First-principles data

Compound  Case  Method  Remark  Result
bare NiAl(110) surface  ordered monolayer of the thiol C6H5F9S (R-SH → RS* + ½ H2, R = 1H,1H,2H,2H-perfluorohexyl), packing density 2.47 molecules/nm², 2 per supercell  BEEF-vdW on rev-vdW-DF2 geometries  this kind of calculation missed its lab check; such changes were mostly too negative  work function shift ΔΦ on coating -0.01 eV
bare GaN(10-10) surface  ordered monolayer of the sulfonic acid C6H6O3S (R-SO3H → RSO3* + H*, R = phenyl, H* on a surface anion), packing density 3.04 molecules/nm², 1 per supercell  optB88-vdW on rev-vdW-DF2 geometries  this kind of calculation missed its lab check; such changes were mostly too negative  change in work function after coating, taken as the vacuum-level step with band bending neglected -1.23 eV
clean platinum (111) surface  ordered monolayer of the alcohol C4H10O (R-OH → RO* + ½ H2, R = butyl), packing density 5 molecules/nm², 1 per supercell  rev-vdW-DF2  this kind of calculation missed its lab check; such changes were mostly too negative  work function shift ΔΦ on coating -1.31 eV
bare tetragonal SrTiO3(001), TiO2-ended  ordered monolayer of the carboxylic acid C19H38O2 (R-COOH → RCOO* + H*, R = octadecyl, H* on a surface anion), packing density 3.3 molecules/nm², 1 per supercell  optB88-vdW on rev-vdW-DF2 geometries  this kind of calculation missed its lab check; such changes were mostly too negative  change in work function after coating, taken as the vacuum-level step with band bending neglected -0.94 eV